Calculations on TiP-type zirconium monoarsenide with r2SCAN yield a states at the Fermi level per eV per atom of its element (Zr 4d) of 0.60, a states at the Fermi level per eV per atom of its element (As 4s) of 0.003 and a states at the Fermi level per eV per atom of its element (As 4p) of 0.049. Calculations on CaPd3Sb2 in C2/m with r2SCAN yield an electrons per atom (filled shells, Pd 4d) of 9.4, a band centre from the Fermi level (filled shells, Pd 4d) of -3.13 eV, an electrons per atom (filled shells, Sb 5s) of 1.6, a band centre from the Fermi level (filled shells, Sb 5s) of -9.91 eV, an electrons per atom (filled shells, Sb 5p) of 3.6 and a band centre from the Fermi level (filled shells, Sb 5p) of -3.62 eV.